{"formula": "zinc beryllium selenide ZnBeSe2", "sg": "I-42d, no. 122", "case": "temperature: 300, grain: 20, mass of: Be, mass: 65.4", "xc": "Boltzmann equation in the hybrid HSE06, with Be's mass set to 65.4", "mean lattice thermal conductivity in grains of 20 nm at 300 K by the Boltzmann equation in HSE06, with one element's mass changed [W/(m K)]": 4.26}
{"formula": "Mg3V2O8", "sg": "R-3m", "case": "temperature: 300, grain: 20, mass of: Mg, mass: 114.8", "xc": "Boltzmann equation in the hybrid HSE06, with Mg's mass set to 114.8", "mean lattice thermal conductivity in grains of 20 nm at 300 K by the Boltzmann equation in HSE06, with one element's mass changed [W/(m K)]": 2.07}
{"formula": "AgAl3As2Se2", "sg": "P-4m2", "case": "temperature: 300, grain: 20, mass of: Ag, mass: 63.5", "xc": "Boltzmann equation in the hybrid HSE06, with Ag's mass set to 63.5", "mean lattice thermal conductivity in grains of 20 nm at 300 K by the Boltzmann equation in HSE06, with one element's mass changed [W/(m K)]": 1.77}
{"formula": "8H-zinc sulfide", "sg": "P63mc, no. 186", "case": "temperature: 300, grain: 20, mass of: S, mass: 79.0", "xc": "Boltzmann equation in the hybrid HSE06, with S's mass set to 79", "mean lattice thermal conductivity in grains of 20 nm at 300 K by the Boltzmann equation in HSE06, with one element's mass changed [W/(m K)]": 4.78}
{"formula": "dysprosium stannate (Dy2Sn2O7)", "sg": "Fd-3m, no. 227", "case": "temperature: 300, grain: 20, mass of: Dy, mass: 120.0", "xc": "Boltzmann equation in the hybrid HSE06, with Dy's mass set to 120", "mean lattice thermal conductivity in grains of 20 nm at 300 K by the Boltzmann equation in HSE06, with one element's mass changed [W/(m K)]": 1.65}
{"formula": "AgZn2GaSe4", "sg": "I-42m", "case": "temperature: 300, grain: 20, mass of: Ag, mass: 63.5", "xc": "Boltzmann equation in the hybrid HSE06, with Ag's mass set to 63.5", "mean lattice thermal conductivity in grains of 20 nm at 300 K by the Boltzmann equation in HSE06, with one element's mass changed [W/(m K)]": 1.49}
{"formula": "CuAl3Sb2Te2", "sg": "P-4m2, no. 115", "case": "temperature: 300, grain: 20, mass of: Sb, mass: 74.9", "xc": "Boltzmann equation in the hybrid HSE06, with Sb's mass set to 74.9", "mean lattice thermal conductivity in grains of 20 nm at 300 K by the Boltzmann equation in HSE06, with one element's mass changed [W/(m K)]": 2.74}